Calculated properties

Cr3Si-type V$_3$Co, at the lattice parameters of V$_3$Rh by PBE → magnetic moment per atom 0.00 Bohr magnetons per atom